Simulation summary

1. CuFe3O16P4 (space group Pm, monoclinic): r2SCAN+U density of states effective mass for electrons 2.9 m0, NC (300 K) 1.3e+20 cm⁻³, ΔE to next CB (same spin) 0.83 eV, energy separation to the opposite-spin conduction band minimum 2.11 eV, hole mass 7.5 m0, valence-band density-of-states effective mass 7.7 m0
2. Ag3La3Zn (space group C2/m, monoclinic): r2SCAN meta-GGA electron occupation of the 3d subshell per zinc atom 9.9, normalized first moment of the occupied Zn 3d projected density of states about EF -7.44 eV
3. Cs4Sr3Br10 (space group I4/mmm): r2SCAN + SOC spin-orbit-induced spin splitting in the valence band 0.00 meV, VB spin-splitting coefficient α 0.00 eV Å, conduction-band spin splitting 0.00 meV, spin-splitting coefficient α for conduction electrons 0.00 eV Å
4. CsK3Sn2Zn2 (space group Pm, monoclinic): r2SCAN meta-GGA valence-band separation Ev1 − Ev2 0.42 eV
5. AgCuF3 (space group P4/mmm): r2SCAN+U formation energy per atom -1.55 eV per atom
6. Bi2Ca3Te6 (space group R-3m, rhombohedral): r2SCAN+rVV10 average Bader volume per Ca atom 14.7 Å³, average Bader volume per Bi atom 27.3 Å³, average Bader volume per Te atom 45.0 Å³
7. LaAgSnTe3 (space group Cmcm): r2SCAN+rVV10 density of states effective mass for electrons 0.98 m0, NC (300 K) 2.4e+19 cm⁻³, energy offset of the second conduction band from the first 0.43 eV, hole mass 0.46 m0, valence-band density-of-states effective mass 0.99 m0, effective density of states in the valence band at 300 K 2.5e+19 cm⁻³
8. Li4RuTcO6 (space group C2): r2SCAN meta-GGA electron effective mass at 13° from the a axis 11 m0, electron m* (∥ b) 21 m0, electron effective mass me* at 13° from the (001) normal 29 m0